{"compound": "amorphous-phase InGaZnO4", "system": "In atom (bonded to 5 O; 3.90 Å from the defect) at an O vacancy (charge +2; the missing O was bonded to 1 In, 1 Ga and 2 Zn; nearest metals Zn at 2.2 Å, Zn at 2.4 Å, In at 2.4 Å, Ga at 3.0 Å and In at 3.6 Å)", "method": "r2SCAN", "remark": "not checked against measurements; a learned potential made the glass; includes a lasting rearrangement of the glass; without the cell's charged background, about 0.2 eV higher per unit of positive charge; with the core hole its sign may differ", "initial-state In 1s core-level binding energy shift relative to the In average in the defect-free film [eV]": 0.11, "initial-state chemical shift of the In 1s XPS binding energy from the same atom's defect-free value [eV]": -0.05}